Formula	Space group	Case	Theory	Remark	Result
rhombohedral Mo3S3Br	R-3, no. 148	r2SCAN structure	DFT-PBEsol	-	a-axis ρ₀λ figure of merit in the constant-mean-free-path approximation 36.2 ×10⁻¹⁶ Ω m²; product of bulk resistivity and electron mean free path for current along c, with constant mean free path 38.5 ×10⁻¹⁶ Ω m²; resistivity times electron mean free path (same λ for all states, from the directional mean of the conductivity) 36.9 ×10⁻¹⁶ Ω m²
clean Cu(111)	-	Mo atom (in Cl2Mo; bonded to 2 Cl, and to 4 Cu of the surface) of the adsorbed product of the step MoCl3* → MoCl2* + Cl* (earlier: MoCl5 dissociates at its bond to Cl, then the fragment gives Cl to the face), coverage 1.14 per nm²	RPBE ΔSCF on r2SCAN+rVV10 geometries	not checked against measurements; the product may have lower forms; about the mean of a spin-split line; less sure for a transition metal in a compound	Mo 3d5/2 core-level shift vs. Mo bonded to 6 C in gaseous molybdenum hexacarbonyl (adsorbate-free surface work function added) -2.51 eV
gas-phase dissociative ionization e⁻ + RuCpEt → RuEt⁺ (rearranged) + Cp + 2 e⁻	-	-	B2GP-PLYP-D3(BJ)//ωB97X-D3(BJ)	not checked against measurements	thermodynamic energy threshold E_thr at 0 K 11.26 eV
gas-phase dissociative electron attachment e⁻ + GaMe2(SH) → GaMe(SH) + CH3⁻	-	-	B2GP-PLYP-D3(BJ)//ωB97X-D3(BJ)	not checked against measurements	thermodynamic energy threshold E_thr at 0 K 3.19 eV
1T-TiS2 monolayer, free-standing, with one top-side S point vacancy and one Cu atom	-	-	r2SCAN+rVV10	this method missed its lab check	maximum binding energy over all sites, relative to the free atom (positive = bound) 3.44 eV; transition-state energy for penetration relative to the free atom -1.95 eV; ΔE at the most stable site vs. bulk Cu 0.69 eV; ΔETS for passing through the sheet (ref. bulk Cu) 2.19 eV; lowest-energy-site energy with respect to an adatom on the pristine monolayer 0.13 eV; energy at the top of the pass-through path measured from the adatom state on the pristine monolayer 1.63 eV
O-site N dopant in a-InGaZnO4 (270 K/ps quench)	-	at an O site originally bonded to Zn at 2.00 Å, Zn at 2.00 Å, In at 2.09 Å, Ga at 2.26 Å	DD-PBE0	a learned potential made the glass; not checked against measurements, and a related check on crystals missed; one site in one model; includes a lasting rearrangement of the glass	transition level (+/−) below Ec 0.83 eV; transition level (+/−) above Ev 2.42 eV
AlN (wurtzite), O content 6.25% of anion sites, compensating cation vacancies 2.08% of cation sites	-	(0001) film at 0% biaxial strain, Al47N45O3 cell, single domain	DFT (LDA)	not checked against measurements	piezoelectric tensor element e33 1.61 C m⁻²; piezoelectric tensor element e31 -0.72 C m⁻²; piezoelectric tensor element e15 -0.37 C m⁻²; effective e31 of a clamped film -1.22 C m⁻²
atomic F adsorbed on Mo/N-terminated β-Mo2N(001)	-	-	optB88-vdW//rev-vdW-DF2	the same calculation in rev-vdW-DF2 missed its lab check on binding energies	Gibbs free energy change on adsorption (harmonic) at 200 °C and 10 Pa -4.32 eV; Gibbs free energy change on adsorption (harmonic) at 300 °C and 10 Pa -4.11 eV; Gibbs free energy change on adsorption (harmonic) at 400 °C and 10 Pa -3.91 eV
WF6 adsorbed on bare β-Ga2O3(010)	-	coverage 0.73 per nm², reacted: split into WF5 (on Ga and O) and F (on Ga), 1 W-F bond opened	HSE06-D3//r2SCAN+rVV10	not checked against measurements; the surface is metastable, as it has a lower form; other products may be lower	reactive adsorption energy relative to the gas-phase molecule (negative = exothermic) -3.52 eV
Σ3 (110)/(114)[1-10] asymmetric tilt grain boundary in fluorite NiSi2	-	-	DFT-r2SCAN	-	radius of the largest empty sphere, measured to the nearest atom center 2.46 Å
rutile-type TiO2–ZrO2 superlattice with (001) interfaces	-	7 and 1 cation planes in turn, stress-free, space group Pmna, the ideal rutile cell's axes a ≤ b	PBEsol on r2SCAN+rVV10 geometries	this method missed its lab check	a-axis high-frequency permittivity ε∞ 6.83; high-frequency dielectric constant along b 6.83; high-frequency dielectric constant along c 8.09
the gas-phase insertion WOCl4 + SiF2 → WO(SiClF2)Cl3	-	-	ωB97X-D3(BJ)	-	Hirshfeld atomic charge q(W) in the product 0.58 e; Hirshfeld atomic charge q(Si) in the product 0.35 e
step in which adsorbed TiBr4 and adsorbed SiI3 react to give adsorbed TiBr3 and adsorbed SiBrI3 on Si-terminated C54-TiSi2(111)	-	-	r2SCAN+rVV10//rev-vdW-DF2	this method puts whole depositions too far uphill	reaction energy at infinite separation of the adsorbed species 0.87 eV
Al2O3/SiO2/Si(001)	-	mean line of the regular Si atoms inside the amorphous SiO2 on the channel's lower face in a stack	HSE06 ΔSCF	one small model of the interface; includes this model's interface dipole	Si 2p core-level binding energy referenced to the VBM of silicon and calibrated against one experimental peak 102.83 eV
alpha-quartz SiO2	-	N dopant on an O site complexed with an interstitial Cu atom, in its lowest form at each charge	DD-r2SCAN	not checked against measurements	relaxation volume at charge +2, Fermi level at the top of the valence band 5.0 Å³; charge-state +2 relaxation volume, Fermi level pinned to the conduction band edge 46.3 Å³
gaseous Fe(PF3)2	-	name: bis(trifluorophosphine)iron	ωB97M-V//ωB97X-D3(BJ)	-	energy change on structural relaxation of the cation after vertical ionization -1.27 eV; anion energy change on optimisation from the neutral molecule's geometry -0.23 eV
decomposition of surface-bound CH2C(O)CHC(CH2)O to surface-bound CH2C(O)CHC(CH)O and H on Rh(111) with 4.0 coadsorbed N atoms per nm²	-	1.01 nm² cell	r2SCAN+rVV10//rev-vdW-DF2	not checked against measurements; the slab's lower magnetic state isn't used	reaction energy at infinite separation of the adsorbed species 0.98 eV
reaction Al(C2H5)* + H* → Al* + C2H6* on γ-TiAl(110)	-	-	non-spin-polarized r2SCAN+rVV10//rev-vdW-DF2 in VASP	the same calculation in rev-vdW-DF2 missed its lab check; these minima needn't be the lowest	intrinsic forward barrier from the minimum immediately before the transition state 1.632 eV; Ea,rev from the local minimum directly following the TS 1.142 eV
amorphous In-Ga-O with In:Ga = 1:1	-	O atom (bonded to 3 Ga; 2.81 Å from the defect) at interstitial H (charge -1; as a hydroxyl; nearest metals Ga at 2.5 Å, In at 2.7 Å, Ga at 2.8 Å, In at 3.1 Å and Ga at 3.3 Å)	LAK on r2SCAN geometries	such values missed their lab check; a learned potential made the glass; it may ionize in a larger cell; metals trap two of the electrons, and in HSE06 such forms are almost never as stable as charge +1; includes a lasting rearrangement of the glass	¹⁷O quadrupolar coupling constant C_Q 6.17 MHz
YF3(010) surface	-	reaction Y* + 3 F* + 2 Hhfac(g) → Y vacancy + YF(hfac)2(g) + 2 HF(g) at a top Y atom (originally bonded to 8 F), 1.66 nm² cell	ωB97M-V//r2SCAN+rVV10	r2SCAN+rVV10 missed its lab check on which materials etch	ΔE_rxn per atom removed (overall reaction) 5.19 eV
C	Fd-3m	Mn migration by the interstitial mechanism, path: the lowest for long-range travel, charge +1	DFT-r2SCAN	a rival form or path lies close; a doubtful electronic state; this method missed its lab check	migration energy Em at ΔV/V0 = -1.5% (hydrostatic) 2.181 eV; migration energy Em at ΔV/V0 = +1.5% (hydrostatic) 2.051 eV; lowest migration barrier over all orientations under -2% biaxial strain in the (001) plane 2.221 eV; lowest migration barrier over all orientations under +2% biaxial strain in the (001) plane 1.837 eV
clean Mo(110)	-	reaction MoCl5 → MoCl4* + Cl* at a full inhibitor layer of p-toluidine (bound by toluidine → C7H8N* + ½ H2; 2.0 per nm²), 1.54 nm² cell, gas at 10 Pa	transition-state theory on optB88-vdW//r2SCAN+rVV10	not checked against measurements; no saddle was found; the adsorbed precursor is ionized, so this holds only at about one per cell; the inhibitors move aside, over an unknown barrier; the product can fall back, so it assumes a further step that takes 1 s; the products lie above the transition state; with estimated vibrations	base-10 logarithm of the per-site net rate in s⁻¹ at 250 °C, assuming no competing reactions -4.3; base-10 logarithm of the per-site net rate in s⁻¹ at 400 °C, assuming no competing reactions -3.6; base-10 logarithm of the per-site net rate in s⁻¹ at 550 °C, assuming no competing reactions -3.1
Ge	-	substitutional N impurity, at the measured lattice, charge 0, spin 1/2, about C3v symmetry, nucleus: Ge with 4 Ge at 2.45 to 2.47 Å, 6.35 Å from the atom with the most spin, mean of 6 alike	DFT-HSE06	probably depends on the cell's size; sensitive to the k-mesh; the isotropic part lacks core polarization	⁷³Ge hyperfine principal value A1 (ordered by increasing magnitude) -10.8 MHz; principal HFCC A(⁷³Ge), intermediate in magnitude -11.0 MHz; ⁷³Ge principal hyperfine coupling constant (largest in magnitude) -11.9 MHz
gas-phase dissociative electron attachment e⁻ + S(OH)(OEt) → S(OEt)⁻ + OH	-	-	B2GP-PLYP-D3(BJ)//ωB97X-D3(BJ)	not checked against measurements	thermodynamic energy threshold E_thr at 0 K 1.42 eV
Nb + Tl system (two neutral atoms in free space)	-	lowest electronic state found, relative to the separate atoms	scalar-relativistic PBE0	not checked against measurements	energy relative to the separated atoms at R = 0.35 Å 11089.4 eV; energy relative to the separated atoms at R = 0.4 Å 7631.6 eV; energy relative to the separated atoms at R = 0.45 Å 5332.3 eV; energy relative to the separated atoms at R = 0.5 Å 3808.7 eV; energy relative to the separated atoms at R = 0.6 Å 2095.6 eV; energy relative to the separated atoms at R = 0.7 Å 1226.9 eV
Hf0.5Zr0.5O2 in the orthorhombic Pbcn structure with 6.25% Gd and 6.25% Ta substitution on the cation sublattice	-	stress-free, one quasi-random Hf14Zr14Gd2Ta2O64 cell	r2SCAN+rVV10	not checked against measurements	pseudocubic lattice parameter, shortest axis 4.986 Å; middle pseudocubic lattice parameter 5.197 Å; largest pseudocubic lattice parameter 5.670 Å
strained Si0.75Ge0.25(001)-(2×1):Cl, lattice-matched in plane to Si (strain −1.0%)	-	reaction SiH4(g) + Cl* → H* + SiH3Cl(g) (exchange with a surface group; the two bonds swap partners) at a surface Si atom, 2.36 nm² cell	ωB97M-V//r2SCAN+rVV10	not checked against measurements; includes a rearrangement after desorption; one random arrangement of the alloy	ΔE‡_overall, largest rise from any state to a subsequent one, desorption step included 1.63 eV
the reaction CNH* → NH* + C* on Si-terminated TaSi2(10-12)	-	-	harmonic transition-state theory on optB88-vdW//rev-vdW-DF2	the same calculation in rev-vdW-DF2 missed its lab check on barriers; the barrier may be far too high, as the path may not begin at the reactant's lowest pose	log10(k1/s⁻¹), forward step, T = 200 °C 2.2; log10(k1/s⁻¹), forward step, T = 300 °C 4.2; log10(k1/s⁻¹), forward step, T = 400 °C 5.6
clean Ru(0001)	-	MoO2Cl2 adsorbed on a full inhibitor layer of trimethoxy(propyl)silane (bound by Si(nPr)(OMe)3 → SiC6H15O3* + ½ H2; 1.9 per nm²), less one molecule per cell,, 1.57 nm² cell, gas at 10 Pa	transition-state theory on rev-vdW-DF2//r2SCAN+rVV10	not checked against measurements; with estimated vibrations	log10 θeq of the intact molecule at 400 °C, neglecting reactions 0.0
the gas-phase ligand exchange WBr5 + Si2H6 → WHBr4 + SiH3SiH2Br	-	-	ωB97X-D3(BJ)	-	Δ‡S at 298 K and 1 bar (doublet PES, referenced to separated reactants) -174.0 J/(mol K); ΔZPE‡ (doublet, relative to separated reactants) 6.4 kJ/mol
orthorhombic Ta3N5	-	Sn dopant on a Ta site, on the 8f site with 6 N neighbours at a mean 2.09 Å	DFT-HSE06	not checked against measurements	transition level (3+/−) above Ev 0.64 eV; transition level (3+/−) below Ec 1.63 eV
Ti_i in amorphous TaC	-	relaxed from the largest voids, mean over sites	PBEsol on r2SCAN geometries	not checked against measurements; a learned potential made the glass; the glass settled further at some sites	solution energy relative to bulk Ti -2.57 eV